First-principles data

| compound | symmetry | case | theory | remark | substitution energy E_sub [eV] |
|---|---|---|---|---|---|
| Y3Ag3Al8 | C2/m | point defect Si_{Al} (5-fold site), site fraction 1/16 | r2SCAN | - | 0.26 |
| NiAs-type AlP | - | point defect Sn_{Al}, site fraction 1/36 | LDA | doubtful: it includes the strain energy of another functional's geometry | 1.55 |
| TlCuHfSe3 | Cmcm | Mg substituting for Cu, 1 in 6 | r2SCAN | - | -0.66 |
| TaPd | P4/nmm | point defect Cd_{Pd}, site fraction 1/16 | r2SCAN | - | 1.60 |